Crystal, Symmetry, Theory, Remark, net magnetic moment μ [μ_B/atom]
rocksalt TbSe, #225, r2SCAN, 4f moments left out, 0.00
SnCl3, #5, r2SCAN, -, 0.00
Al2GaIr4Mg, #123, r2SCAN, -, 0.00
MgLa4, #87, r2SCAN, -, 0.00
HfAgRbTe3, #11, r²SCAN+rVV10, -, 0.00
InHSe2, #36, vdW-DF-cx, -, 0.00
GaAg2Li, #225, r2SCAN, -, 0.00
AuAlGeSe4, C2, r2SCAN, -, 0.00
HfCa2S4, #65, r²SCAN+rVV10, -, 0.00
RbTiO3H, #40, r2SCAN, -, 0.00
aluminogermanate sodalite Al3Na4Ge3O12Cl, -, r2SCAN, -, 0.00
Cu2Ge2SiAs4, #119, r2SCAN, -, 0.00